Formula	Symmetry	System	Theory	Remark	Diffusion barrier along [001] without ZPE correction [eV]	Diffusion barrier along [001] with r2SCAN zero-point correction [eV]
tetragonal IrO2	P42/mnm	I_i diffusion	RPBE on rescaled r2SCAN geometries	not checked against measurements; the small cell strains the interstitial, raising its energy; in at least one functional the barrier is too small to resolve; reaching this path from the most stable site may cost more	0.38	0.37